When a bilayer of α-In2Se3 (fourfold side up) on α-In2Se3 (fourfold side down) in AbBcA AcBbA stacking (under a normal load of 1 GPa, stacking sequence read from the bottom, uppercase = anion) is calculated with optB86b-vdW (remark: not checked against measurements; a layer's own planes slip at some shifts, so it may keep its form only by symmetry; sensitive to the choice of valence shells), the energy (enthalpy) relative to AbBcA BaCcB stacking is 185.67 meV per unit cell and the interlayer spacing between the facing atomic planes is 3.588 Å.